Computed values

* Rb$_2$NiBr$_5$ in I4mm, tetragonal, (1 0 0) facet, 11.1 Å film: DFT (PBEsol) magnetic moment per atom 0.12 μ_B/atom
* ordered CoSn$_{0.5}$Ge$_{0.5}$ in P2$_1$/c, monoclinic, (0 0 1) facet, 10.7 Å film: HSE06 hybrid DFT magnetic moment per atom 0.65 μ_B/atom
* Hf$_2$TiCrN$_4$ in I$\bar{4}$m2, tetragonal: WC magnetic moment per atom 0.34 μ_B/atom
* Mn$_2$CoNi in I$\bar{4}$m2, tetragonal: DFT (PBEsol) (remark: doubtful) magnetic moment per atom 0.32 μ_B/atom
* MnNiGe in Pnma, (001) surface, 10.5 Å film: HSE06 hybrid DFT magnetic moment per atom 1.27 μ_B/atom
* BaRuIrAs2, (100) film, about 8 Å thick, with Co for the outermost Ru: HSE06 hybrid DFT magnetic moment per atom 0.19 μ_B/atom
* Ba2LaRuO6 in Fm-3m: HSE06 hybrid DFT (remark: not the ground state) magnetic moment per atom 0.30 μ_B/atom
* TaCo$_2$Ni in I$\bar{4}$m2, tetragonal, (1 0 0) facet, 3.6 Å film: vdW-DF-cx magnetic moment per atom 0.17 μ_B/atom
* La$_3$Ti$_2$N$_6$, (101)-oriented slab, about 8 Å thick (on the ordered crystal's own axes), with Cr for the outermost Ti: r2SCAN meta-GGA magnetic moment per atom 0.09 μ_B/atom
* Nb$_8$Mn$_5$Fe$_3$ in Pm$\bar{3}$m, cubic: BLYP magnetic moment per atom 0.17 μ_B/atom
* Ir$_2$CoZn, (110)-oriented slab, about 8 Å thick, with Fe for the outermost Co: r2SCAN meta-GGA magnetic moment per atom 0.70 μ_B/atom
* MnPt$_2$Zn$_8$ in Immm, orthorhombic, (0 0 1) facet, 10.5 Å film: HSE06 hybrid DFT (remark: not the ground state) magnetic moment per atom 0.33 μ_B/atom
* (1 0 0)-oriented FeIrPt6 surface in I4/mmm, 3.9 Å thick film: HSE06 hybrid DFT magnetic moment per atom 0.58 μ_B/atom
* Ru$_2$CoNi in P$\bar{6}$m2, hexagonal, (11$\bar{2}$0) facet, 7.8 Å film: HSE06 hybrid DFT magnetic moment per atom 1.52 μ_B/atom
* NaDySe$_2$ in R$\bar{3}$m, rhombohedral: PBEsol+SOC magnetic moment per atom 1.23 μ_B/atom
* Mg$_2$Ru$_2$Sn, (100)-oriented slab, about 10 Å thick (on the ordered crystal's own axes), with Zn for the outermost Mg: HISS (remark: doubtful: the cells may be in different spin or electronic states, so their differences needn't come from the stated change) magnetic moment per atom 0.41 μ_B/atom
* trirutile NiSb$_2$O$_6$, (1 0 0) facet, 4.7 Å film: r2SCAN meta-GGA magnetic moment per atom 0.22 μ_B/atom
* GdCu$_2$In, (110)-oriented slab, about 9 Å thick, with Hf for the outermost Gd: r2SCAN meta-GGA magnetic moment per atom 0.92 μ_B/atom
* La$_2$CrGa$_6$ in Fm$\bar{3}$m, cubic: r2SCAN meta-GGA (remark: not the ground state) magnetic moment per atom 0.32 μ_B/atom
* Zr$_3$Fe$_2$Au, (101)-oriented slab, about 9 Å thick (on the ordered crystal's own axes), with Ru for the outermost Fe: r2SCAN meta-GGA magnetic moment per atom 0.27 μ_B/atom
* Ni3Fe in P4/mmm, (110) surface, 5.2 Å film: HSE06 hybrid DFT magnetic moment per atom 1.46 μ_B/atom
* Ti2CoGa3 in P63/mmc, (10-10) surface, 4.3 Å film: r2SCAN+rVV10 magnetic moment per atom 0.54 μ_B/atom
* Cu$_2$MnSiS$_4$ in I$\bar{4}$2m, tetragonal: HISS magnetic moment per atom 0.62 μ_B/atom
* FeNb$_2$O$_6$ in C2/m, monoclinic, (0 1 0) facet, 7.5 Å film: r2SCAN+rVV10 magnetic moment per atom 0.44 μ_B/atom
* Co$_3$PtAl$_4$ in R3, rhombohedral: HSE06 hybrid DFT magnetic moment per atom 0.62 μ_B/atom
* PtV$_2$Se$_6$ in C2/m, monoclinic, free-standing 2D crystal, 1 layer: r2SCAN+D3(BJ) magnetic moment per atom 0.26 μ_B/atom
* TiMnCrO$_6$ in P312, trigonal: DFT (PBEsol) (remark: not the ground state) magnetic moment per atom 0.56 μ_B/atom
* TiBr$_2$I in Ama2, orthorhombic: rVV10 magnetic moment per atom 0.04 μ_B/atom
* (1 0 0)-oriented CePd2Si2 surface in I4/mmm, 6.2 Å thick film: r2SCAN meta-GGA magnetic moment per atom 0.21 μ_B/atom
* SrCrF6 in R-3m, (11-20) surface, 7.1 Å film: r2SCAN meta-GGA magnetic moment per atom 0.25 μ_B/atom
* FePtCu$_2$ in I$\bar{4}$m2, tetragonal, (1 0 0) facet, 3.7 Å film: HSE06 hybrid DFT magnetic moment per atom 0.97 μ_B/atom
* PbMn$_2$O$_6$ in P$\bar{3}$1m, trigonal, (11$\bar{2}$0) facet, 9.8 Å film: HSE06 hybrid DFT (remark: not the ground state) magnetic moment per atom 0.47 μ_B/atom